SnGeSeTe (space group R3m) by DFT-PBEsol → atomic volume 26.2 A^3/atom
Ga4PAs3 (space group Pmm2), neutral As-on-P antisite, 32-atom cell, from the pure elements by DFT-PBE (remark: doubtful: it includes the strain energy of another functional's geometry) → formation energy 0.33 eV